Simulation summary

When interstitial He atom at an intrinsic stacking fault (ISF) on (111) in SiC (#216) (q = 0, with respect to the lowest-energy site in the bulk) is calculated with PBEsol on rescaled r2SCAN geometries (VASP) (remark: not checked against measurements), the site energy at 1.4 Å from the fault center toward the anion face, next to 3 Si and 3 C is -0.538 eV.